First-principles data

Task: estimate the harmonic transition-state theory on rev-vdW-DF2 result for the reaction Sc(MeCp)3* → Sc(cyclo[C(CH2)CHCHCHCH])(MeCp)2* + H* on Sc/Si-terminated ScSi(010) (axes c < a < b) (remark: this method missed its lab check on barriers; an adsorbate's ring lies on the surface, and has nearly left its metal).
Answer: log10(k$_{rev}$/s⁻¹) at 300 °C, per site at unit coverages -3.9

Q: What does r²SCAN give for a Ga atom (bonded to 5 O; 3.55 Å from the defect) at interstitial H (charge -1; as H on metal; nearest metals Zn at 1.7 Å, Zn at 1.8 Å, Ga at 3.1 Å, Zn at 3.1 Å and Ga at 3.2 Å) in amorphous indium gallium zinc oxide with an atomic ratio of In:Ga:Zn = 3:2:1 (remark: not checked against measurements; a learned potential made the glass; usually not the lowest form at this charge; without the cell's charged background, about 0.2 eV higher per unit of positive charge; with the core hole its sign may differ)?
A: The initial-state Ga 1s core-level shift (CLS) from the mean Ga binding energy in the defect-free film is 0.44 eV and the initial-state Ga 1s core-level shift (CLS) from the same atom's binding energy in the pristine structure is -0.02 eV.

Q: What does r2SCAN+rVV10 give for a bismuth adatom on rhenium (0001)?
A: The adatom–Re bond length (shortest) at the most stable site is 2.81 Å, the height above the topmost atom of the clean surface at the most stable adsorption site is 2.38 Å, the net Bader charge at the lowest-energy adsorption site is 0.12 e, the adatom local spin magnetic moment, magnitude, by Hirshfeld analysis at the energetically most favorable site is 0.00 μB and the relative energy of the hcp site with respect to the fcc site is 0.121 eV.

Task: estimate the r2SCAN on r2SCAN+rVV10 geometries result for a C atom (bonded to 3 H and C) of intact adsorbed BuOH on bare Co(0001) (coverage 1.19 per nm²).
Answer: Q$_{Bader}$ of C (ground state) 0.02 e

Task: estimate the r²SCAN result for nitrogen-doped InSb (F-43m) with a dopant concentration of 9.0×10²⁰ atoms/cm³ (6.25% of the antimony replaced) (periodic array of neutral dopants, at the undoped r2SCAN+rVV10 lattice, site symmetry -43m) (remark: not checked against measurements).
Answer: average bond length around N 2.282 Å, magnitude of the N off-centring from the lattice site 0.00 Å and mean bond distance between the atom to be replaced and its first neighbours in the perfect host crystal 2.824 Å

Task: estimate the r²SCAN result for a Zn atom (bonded to 3 O; to 4 O without the defect; 2.40 Å from the defect) at an O vacancy holding one H (charge +1; as H on metal; the missing O was bonded to 1 In and 2 Zn; nearest metals Zn at 1.8 Å, In at 2.1 Å, Zn at 2.4 Å, Zn at 3.4 Å and Zn at 3.5 Å) in a-InZnO (In:Zn = 1:1) (remark: not checked against measurements; a learned potential made the glass; the structure isn't a minimum in HSE06; without the cell's charged background, about 0.2 eV higher per unit of positive charge; with the core hole its sign may differ).
Answer: initial-state Zn 1s core-level shift (CLS) from the mean Zn binding energy in the defect-free film 1.05 eV and initial-state Zn 1s core-level shift (CLS) from the same atom's binding energy in the pristine structure 1.00 eV

Q: What does binary-encounter-Bethe (BEB) theory on G0W0 levels//ωB97X-D3(BJ) give for gaseous Zn(OMe)2 (name: dimethoxozinc) (remark: not checked against measurements)?
A: The total cross section for ionization by electron impact at 100 eV is 12.4 Å², the total cross section for ionization by electron impact at 200 eV is 10.8 Å², the total cross section for ionization by electron impact at 500 eV is 6.92 Å² and the total cross section for ionization by electron impact at 1000 eV is 4.40 Å².

Q: What does r2SCAN+rVV10 give for a free-standing ZrO$_{2}$ slab (parent phase: antipolar orthorhombic Pbca, orientation: (100), cation layers: 6) (indexed on a 10.1 × 5.3 × 5.1 Å cell, with 1 × (O replaced by NH) on each face per 27 Å² cell) (remark: not checked against measurements; the bare film is only metastable; sensitive to the arrangement of H)?
A: The ionisation energy minus that of the adsorbate-free film (taken from the bulk valence band edge, mean of both sides) is -0.84 eV.

Task: estimate the r2SCAN ΔSCF on r2SCAN+rVV10 geometries result for a Ga atom (bonded to 3 C, and to O of the surface) of intact adsorbed GaEt3 on Si$_{3}$N$_{4}$(0001) (β phase, OH: 6.0 nm⁻², NH: 6.0 nm⁻²) (coverage 0.67 per nm²) (remark: its lab check passed, but had no case like this; the surface is metastable, as it has a lower form; its calibration, in a metal, may not carry over).
Answer: Ga 2p3/2 binding energy (referenced to the vacuum level of the adsorbate-free surface, calibrated to one measured line) 1121.54 eV

Task: estimate the LAK on r2SCAN geometries result for a Ga atom (bonded to 4 O at 1.87 to 1.89 Å) in amorphous indium gallium zinc oxide with an atomic ratio of In:Ga:Zn = 3:1:1 (defect-free, quenched sample 6) (remark: such values missed their lab check; a learned potential made the glass).
Answer: C_Q (e²qQ/h) of ⁷¹Ga -12.3 MHz

Task: estimate the rev-vdW-DF2 result for the bond-breaking step that turns adsorbed CH$_{3}$CCC(CH$_{3}$)O into adsorbed CH$_{3}$CCCCH$_{3}$ plus oxygen adatom on Co/Si-terminated CoSi$_{2}$(110) (remark: the saddle has no imaginary mode on a rigid slab).
Answer: transition-state C–O bond length for the bond being broken 1.54 Å, net adsorbate charge at the transition state from Bader analysis -2.44 e and ZPE difference between transition state and initial state -0.08 eV

Task: estimate the r²SCAN result for an O atom (bonded to 2 In and 1 Ga; 2.54 Å from the defect) at an O vacancy holding one H (charge +1; as H on metal; the missing O was bonded to 1 In and 2 Ga; nearest metals In at 1.6 Å, Ga at 1.9 Å, Ga at 3.2 Å, In at 3.2 Å and Ga at 3.3 Å) in a-InGaO (In:Ga = 2:1) (remark: such values missed their lab check; a learned potential made the glass; includes a lasting rearrangement of the glass).
Answer: C_Q(¹⁷O) 5.50 MHz and quadrupole asymmetry parameter η 0.40

Q: What does harmonic transition-state theory on rev-vdW-DF2 give for HI* → H* + I* on Si-terminated Mo$_{5}$Si$_{3}$(110) (remark: this method missed its lab check on barriers)?
A: The log10 of the forward rate constant in s⁻¹ at 200 °C is 12.4, the log10 of the forward rate constant in s⁻¹ at 300 °C is 12.5, the log10 of the forward rate constant in s⁻¹ at 400 °C is 12.5, the log10(k$_{rev}$/s⁻¹) at 300 °C, per site at unit coverages is -4.5 and the log10 of the reactive sticking probability at 300 °C is 0.0.

Q: What does rev-vdW-DF2 give for a BP–MoSSe bilayer in AbA Ac stacking, with BP on the Se face of MoSSe (S-Mo-Se from the bottom) (sites lettered from the bottom, anions in capitals, strained to a common lattice) (remark: not checked against measurements; sensitive to the choice of valence shells)?
A: The energy referenced to the AbA Ba stacking configuration is 28.36 meV per unit cell and the perpendicular distance between facing atomic planes of neighbouring layers is 3.763 Å.

Q: What does rev-vdW-DF2 give for CH$_{3}$OH* → CH$_{3}$* + OH* on CO/Rh(211) (CO precoverage = 9.4 nm⁻²) (1.07 nm² cell) (remark: this method missed its lab check on clean surfaces' barriers)?
A: The activation energy from the adsorbed reactant is 1.96 eV, the transition-state energy referenced to the vapor-phase reactant is 1.20 eV and the change in transition-state energy from the clean surface, with both energies relative to the gas is 0.65 eV.

Q: What does LAK + Landauer transport give for N at the Σ7 (111) twist grain boundary in fcc Cu (interstitial, 0.86 solute atoms per nm²) (remark: the same calculation in r2SCAN missed its lab check on pure metals' clean boundaries; the solute changed the boundary's structure; may not be converged)?
A: The added area-specific resistance vs. the undoped boundary is 0.097 fΩ m², the ASR (area-specific resistance) is 0.202 fΩ m², the electron reflection coefficient R (mean) is 18.4 % and the ballistic Landauer conductance per unit area is 0.9106 ×10¹⁵ S/m².